First-principles data

* TaNbCo$_2$Si$_2$ in No. 115, (001) in-plane biaxial strain of +1.5%, no out-of-plane cell relaxation: r2SCAN energy relative to the unstrained structure 9.961 meV atom⁻¹, average in-plane stress (tensile positive) 7.037 GPa
* BaTiAs$_2$ in No. 194, +2.4% equibiaxial strain in (0001): HISS min. optical phonon freq. at Γ (imag. as negative) 66.29 cm^-1